Relaxed structures from a DFT study of one Cd atom on free-standing monolayer 1T-TiS2 with two S vacancies, one in each face and as close as they can be

They can include metastable forms and reference structures, such as a clean host or a free molecule. Learned potentials proposed many of the starting structures, and made any amorphous part.

A slab (CdS30Ti16, net moment 2 μB), relaxed in r2SCAN+rVV10:
47
Lattice="13.645 0 0 -6.8225 11.8169 0 0 0 17" pbc="T T F"
S 4.335 2.502 6.811
S 11.006 2.527 6.838
S 7.694 8.261 6.83
S -0.864 11.356 6.846
S 7.674 2.461 6.897
S -0.874 5.419 6.877
S 2.576 5.394 6.853
S 5.976 5.407 6.896
S 9.326 5.379 6.854
S -2.569 8.354 6.872
S 0.831 8.362 6.867
S 4.241 8.408 6.929
S 2.581 11.29 6.926
S 0.783 2.351 6.968
S -4.399 11.326 6.963
Ti 2.76 1.6 8.149
Ti -0.882 7.379 8.246
Ti 6.024 1.485 8.328
Ti 9.318 1.465 8.306
Ti -1.049 1.892 8.306
Ti 0.879 4.496 8.267
Ti 4.301 4.48 8.329
Ti 10.994 4.543 8.303
Ti 9.425 7.25 8.3
Ti 2.477 7.293 8.275
Ti 5.925 7.33 8.304
Ti -5.72 9.958 8.292
Ti -2.499 10.34 8.259
Ti 0.727 10.32 8.267
Ti 7.657 4.421 8.369
Ti 3.957 10.164 8.461
S 11.231 0.461 9.561
S 6.012 9.502 9.556
S 4.208 0.501 9.684
S 7.659 0.476 9.731
S 2.538 3.402 9.683
S 5.947 3.435 9.746
S 9.359 3.433 9.731
S 0.815 6.395 9.714
S 4.236 6.403 9.735
S 7.651 6.39 9.732
S -0.882 9.342 9.712
S -0.878 3.551 9.786
S -2.544 6.417 9.756
S -4.196 9.288 9.776
S 2.425 9.285 9.811
Cd 0.822 0.468 10.19
